compound; functional; remark; through-sheet diffusion barrier from the deepest site [eV]
Mg single atom on pristine InSe monolayer, free-standing; HSE06+rVV10 on r2SCAN+rVV10 geometries; "not checked against measurements; may not be converged"; 1.55
one Mn atom on free-standing monolayer h-BN with a 21.8° tilt boundary of pentagons and heptagons, with N-N bonds; RPBE on r2SCAN+rVV10 geometries; not checked against measurements; 2.16